- N8 U3 W1 in #221: WC hole mass (harmonic mean over directions) 1.468 m_e
- I5 Li1 Na4 in #71: r²SCAN hole mass (harmonic mean over directions) 0.823 m_e
- Bi1 Lu2 O8 V1 in #82: MVS (remark: doubtful) hole mass (harmonic mean over directions) 2.778 m_e
- K2 Mg1 S1 Se3 Zr1 in #6: r²SCAN (remark: doubtful) hole mass (harmonic mean over directions) 0.564 m_e
- S2 Sb4 Se1 Te3 in #8: vdW-DF-C09 hole mass (harmonic mean over directions) 0.273 m_e
- Li2MnTeO6 in C2: HISS (remark: doubtful) hole mass (harmonic mean over directions) 3.148 m_e
- Cl6 Mg2 Mn1 in #12: r²SCAN+rVV10 (remark: doubtful) hole mass (harmonic mean over directions) 1.536 m_e
- Cd1 Pb2 S1 Se2 in #44: HSE06 (remark: doubtful) hole mass (harmonic mean over directions) 0.302 m_e